ordered Al₁.₅Ga₀.₅Se₃ in R3 / PBEsol / theoretical density: 5.035 g/cm³ / average nearest-neighbour interatomic distance: 2.518 Å / lattice constant a: 6.415 Å / lattice parameter c: 17.33 Å / average nearest-neighbor distance at the 4-coordinate Se site: 2.565 Å
TiGeO4 in P21/c / PBE / theoretical density: 4.990 g/cm³ / average nearest-neighbour interatomic distance: 1.921 Å / lattice constant a: 5.440 Å / lattice parameter b: 4.548 Å / lattice parameter c: 5.418 Å / angle between the a and c axes of the conventional cell: 113.7 degrees
rock-salt vanadium carbide in Fm3̄m / PBE / theoretical density: 5.773 g/cm³ / average nearest-neighbour interatomic distance: 2.084 Å / lattice constant a: 4.168 Å / average nearest-neighbor distance at the 6-coordinate V site: 2.084 Å; vs experimental value: density = 5.77 g/cm³ (specific gravity), a = 4.182 Å (293 K)
NbTaC2 in R3m / PBEsol / theoretical density: 8.963 g/cm³ / average nearest-neighbour interatomic distance: 2.074 Å / lattice constant a: 3.391 Å / lattice parameter c: 16.62 Å / average nearest-neighbor distance at the 4-coordinate Ta site: 2.075 Å
PbCd2S3 in Imm2 / PBEsol / theoretical density: 5.309 g/cm³ / average nearest-neighbour interatomic distance: 2.562 Å / lattice constant a: 4.184 Å / lattice parameter b: 13.12 Å / lattice parameter c: 6.018 Å / average nearest-neighbor distance at the 4-coordinate S site: 2.625 Å
Al2 Ta1 W1 in P3m1 / PBE / theoretical density: 10.45 g/cm³ / average nearest-neighbour interatomic distance: 2.812 Å / lattice constant a: 2.877 Å / lattice parameter c: 27.86 Å / average nearest-neighbor distance at the 12-coordinate W site: 2.880 Å
ordered GaP₀.₅As₀.₅ in Ima2 / PBEsol / theoretical density: 4.773 g/cm³ / average nearest-neighbour interatomic distance: 2.381 Å / lattice constant a: 7.845 Å / lattice parameter b: 7.846 Å / lattice parameter c: 11.09 Å
Br3 Cl3 K2 Nb1 in R3m / PBE / theoretical density: 3.043 g/cm³ / average nearest-neighbour interatomic distance: 2.746 Å / lattice constant a: 7.390 Å / lattice parameter c: 17.90 Å / average nearest-neighbor distance at the 6-coordinate Nb site: 2.502 Å